First-principles data

compound & system & theory & remark & result \\
\hline
amorphous Ta2O5 with 4.7 OH per nm² & O atom (bonded to Mo, and to Ta of the surface) of intact adsorbed MoO2Cl2, coverage 0.79 per nm² & HSE06 ΔSCF on r2SCAN+rVV10 geometries & not checked against measurements; one small patch, and a learned potential made the glass; the surface is metastable, as it has a lower form & O 1s BE shift (reference: O attached to Mo in MoO₂Cl₂ vapor) -2.72 eV \\
non-crystalline HfO₂ layer over a non-crystalline Al₂O₃ underlayer & O atom (bonded to 1 Al at 1.74 Å and 2 Hf at 2.09 to 2.35 Å; 3.0 Å from the defect's centre; 0.2 Å into the amorphous HfO2 from the interface) at an O vacancy with added H (charge +1; 0.5 Å into the amorphous HfO2 from the interface) in a stack & HSE06 ΔSCF & atoms' shifts narrowly missed their lab check; one small model of the interface; includes a wider rearrangement of the stack; atoms move off their sites & O 1s XPS peak shift toward higher binding energy from the average position inside the amorphous HfO₂ before the defect is introduced -0.11 eV \\